r2SCAN run on La4SbSe2S in Imma, (110) surface, 9.1 Å film finished: surface energy = 0.52 J/m²
HSE06 run on tetragonal Ta5Rh4Pt (1 1 0) in P4/mmm, 4.0 Å thick film finished: work function = 4.08 eV
PBEsol run on monoclinic LaCu2F6 (0 1 0) in C2/m, 6.1 Å thick film finished: net magnetic moment = 0.11 μB per atom
r2SCAN run on BaCuPS4 in I-4, neutral P vacancy, 28-atom cell finished: mean outward shift of the defect site's first shell of neighbours = -0.269 Å, largest shift of a host atom = 2.252 Å
vdW-DF-cx run on monoclinic Ba2SbAs in Cm (remark: doubtful: it includes the strain energy of another functional's geometry) finished: energy of mixing from BaSb and BaAs in the C2/m structure = 21.88 meV/atom
PBEsol run on BaCaS2 in P63/mmc, (11-20) surface, 8.3 Å film finished: surface energy = 0.70 J/m²
HSE06 run on monoclinic InGaAl4As6 in Pm finished: calculated widest gap near the Fermi level = 1.875 eV, calculated gap between filled and empty levels = 1.875 eV
r2SCAN run on Pd5NiGeSi2 in Amm2, (010) surface, 5.6 Å film finished: calculated band gap = 0.00 eV
r2SCAN run on orthorhombic Ti3VN4 in Cmmm, Nb incorporated on the vanadium sublattice (Nb_V), 1 in every 4 substituted finished: lattice constant a = 5.968 Å, lattice constant b = 8.449 Å, lattice constant c = 2.986 Å, mean distance from the doped site to its 6 nearest neighbours = 2.143 Å, change in volume per atom = 1.644 %
PBEsol run on rhombohedral Cs4HgP2 (11-20) in R-3m, 6.1 Å thick film finished: surface energy = 0.17 J/m²
rVV10 run on tetragonal V2Se in P4/nmm finished: density of states within about 0.4 eV of the Fermi level = 0.840 states/eV per atom
r2SCAN run on tetragonal Mg4CuO5 (1 1 0) in I4/mmm, 4.2 Å thick film finished: mean distance to the nearest neighbour = 2.046 Å, distance between the film's outermost nuclei = 2.529 Å, shortest distance between two atoms = 2.017 Å
PET-OMAD-S (machine-learned potential) run on GaSb in P42/mnm, neutral Ga-on-Sb antisite, 32-atom cell, Ga-rich finished: formation energy = 0.92 eV
sX-LDA run on Tl2CdGeSe4 in I-42m, (001) surface, 6.7 Å film finished: electron affinity = 5.56 eV
GAM run on hexagonal Sc3CoIn in P63/mmc finished: density of states within about 0.2 eV of the Fermi level = 0.997 states/eV per atom
r2SCAN run on Mg5Zn3O8 in P3m1, Li substituting for Mg (site 1 of 5), 1 in 15 finished: lattice constant a = 3.465 Å, lattice constant c = 17.02 Å, mean distance from the doped site to its 5 nearest neighbours = 2.118 Å, change in volume per atom = -0.321 %